Calculated properties

In the lab, BaTiO3 (Amm2) shows a refractive index of 2.395 (orthorhombic, at 589 nm, least principal value). In the lab, BaTiO3 (P4mm) shows an electronic permittivity of 5.4.
Task: estimate the LDA result for BaTiO3 (space group Amm2, orthorhombic).
Answer: ⟨ε_∞⟩ 5.627 and static refractive index n(0) averaged over directions 2.372

Q: What does PBE give for Al3AsSb2 (space group Imm2, orthorhombic) (remark: doubtful)?
A: The ⟨ε_∞⟩ is 11.53.

Task: estimate the PBEsol result for BeCdZnSe3 (space group P3m1, trigonal) (remark: doubtful).
Answer: ⟨ε_∞⟩ 7.193 and static refractive index n(0) averaged over directions 2.682

Task: estimate the r2SCAN+D3(BJ) result for SnSiO4 (space group Cmmm) (-1.6% biaxial strain in the (100) plane).
Answer: ⟨ε_∞⟩ 3.792

Q: What does PBE give for Ca2NH (space group P-3m1, trigonal)?
A: The ⟨ε_∞⟩ is 5.450.

Task: estimate the PBEsol result for CdZnSSe (space group Pmm2, orthorhombic) (0.5 GPa) (remark: doubtful).
Answer: ⟨ε_∞⟩ 7.060 and static refractive index n(0) averaged over directions 2.657

Q: What does PBE give for Al4AsPSb2 (space group Pm, monoclinic) (4.5 GPa) (remark: doubtful)?
A: The ⟨ε_∞⟩ is 10.43 and the static refractive index n(0) averaged over directions is 3.229.

Q: What does PBEsol give for ScAlN2 (space group P3m1) (+3% biaxial strain in the (0001) plane)?
A: The ⟨ε_∞⟩ is 6.050.

In the lab, unstrained GaSe (phase not stated) shows an electronic permittivity of 7.443 (high frequency) and a refractive index of 2.94 (at 589 nm).
Q: What does r2SCAN+D3(BJ)-ATM give for delta-GaSe (space group P63mc) (+2.4% biaxial strain in the (0001) plane, other dimensions held) (remark: doubtful)?
A: The ⟨ε_∞⟩ is 6.715 and the static refractive index n(0) averaged over directions is 2.591.

In the lab, unstrained AlP (zincblende, F-43m) shows an electronic permittivity of 7.6 (300 K) and a refractive index of 3 (at 500 nm).
Q: What does LDA give for zinc-blende AlP (fixed GaP cell)?
A: The ⟨ε_∞⟩ is 8.291, the static refractive index n(0) averaged over directions is 2.880 and the Δn (n_e − n_o) is 0.000.

Experiment gives unstrained PbTiO3 (P4mm) an electronic permittivity of 7 (300 K). Experiment gives unstrained PbTiO3 (tetragonal, P4mm) a refractive index of 2.75 (at 589 nm).
Q: What does PBE give for PbTiO3 (space group Amm2, orthorhombic) (fixed BaTiO3 cell)?
A: The ⟨ε_∞⟩ is 7.160 and the static refractive index n(0) averaged over directions is 2.676.

Task: estimate the PBE result for BAlN2 (space group P3m1, trigonal).
Answer: ⟨ε_∞⟩ 4.891, static refractive index n(0) averaged over directions 2.212 and Δn (n_e − n_o) 0.001

In experiments on AlAsO4 (trigonal, P3121), the refractive index is 1.596 (at 589.6 nm).
Task: estimate the LDA result for AlAsO4 (space group I-4, tetragonal).
Answer: ⟨ε_∞⟩ 2.459, static refractive index n(0) averaged over directions 1.568 and Δn (n_e − n_o) 0.010

As measured, SrSe (Fm-3m) has an electronic permittivity of 4.24 and a refractive index of 2.22 (at 589 nm).
Task: estimate the r²SCAN result for rock-salt SrSe.
Answer: ⟨ε_∞⟩ 4.690, static refractive index n(0) averaged over directions 2.166 and Δn (n_e − n_o) 0.000

Task: estimate the PBEsol result for GaAl2As3 (space group P3m1, trigonal) (+0.8% axial strain in the [1-100] direction) (remark: doubtful).
Answer: ⟨ε_∞⟩ 11.05 and static refractive index n(0) averaged over directions 3.325

Q: What does PBEsol give for K4CdP2 (space group R-3m, rhombohedral) (-0.8% axial strain in the [11-20] direction) (remark: doubtful)?
A: The ⟨ε_∞⟩ is 4.976 and the static refractive index n(0) averaged over directions is 2.231.

Q: What does PBE give for CsRbZrCl6 (space group F-43m, cubic)?
A: The ⟨ε_∞⟩ is 2.776.

As measured, Nb2O5 (B, C2/c) has a refractive index of 2.64 (at 632.8 nm).
Q: What does PBEsol give for Nb2O5 (space group I4/mmm) (remark: doubtful)?
A: The ⟨ε_∞⟩ is 4.950 and the static refractive index n(0) averaged over directions is 2.225.

Q: What does PBEsol give for ScCu2InO4 (space group C2/m) (remark: doubtful)?
A: The ⟨ε_∞⟩ is 5.711 and the static refractive index n(0) averaged over directions is 2.390.

Q: What does PBEsol give for Rb2PtC2 (space group P-3m1, trigonal) (remark: doubtful)?
A: The ⟨ε_∞⟩ is 8.498 and the static refractive index n(0) averaged over directions is 2.915.

Q: What does PBEsol give for perovskite BaZrS3 (space group Pnma) (+3% biaxial strain in the (100) plane, other dimensions held) (remark: doubtful)?
A: The ⟨ε_∞⟩ is 7.721 and the static refractive index n(0) averaged over directions is 2.779.

Measurements on unstrained GaN (zinc blende, F-43m) find an electronic permittivity of 5.35 (single crystal, 300 K).
Q: What does LDA give for zinc-blende GaN (space group F-43m, cubic) ((001) biaxial strain, ε_∥ = +2.4%, ε_⊥ = 0)?
A: The ⟨ε_∞⟩ is 6.236.

Task: estimate the PBEsol result for Al2PAs (space group P-4m2) (+2% uniaxial strain along [110]) (remark: doubtful).
Answer: ⟨ε_∞⟩ 8.954

As measured, AlSb (zincblende, F-43m) has an electronic permittivity of 10.24 (from refractive index).
Q: What does PBE+D3(BJ) give for wurtzite AlSb (space group P63mc, hexagonal) (remark: doubtful)?
A: The ⟨ε_∞⟩ is 11.48.